- germanium selenide (GeSe), sheet, under an in-plane biaxial strain of +1.5%: HSEsol valence band maximum below the vacuum level 5.36 eV
- MnTiCl6, sheet, +1.2% biaxial strain in its plane: PBEsol valence band maximum below the vacuum level 6.23 eV